Calculated properties

Formula; Symmetry; Case; Theory; Remark; Electron effective mass [m_0]
BaSnHf2O6; Pmm2; +1.6% biaxial strain in the (001) plane, other dimensions held; DFT (r2SCAN); -; 0.96
LaYAl2O6; R32; -; LAK; -; 1.25
WMoO4; Cm; under 3 GPa; DFT (r2SCAN); doubtful; 0.64
Zr3Si3N8; R3; under biaxial strain of -4.5% in the (0001) plane; TPSS; -; 1.56
CuGaW2O8; P2; -; DFT-PBEsol; -; 1.58
BaCaHf2O6; P4/mmm; -; DFT-PBEsol; -; 0.47
AlN; -; uniaxial strain ε = -0.8% along [0001]; DFT (r2SCAN); -; 0.31
Na2Li2TeSe; R3m; -; DFT (r2SCAN); -; 0.28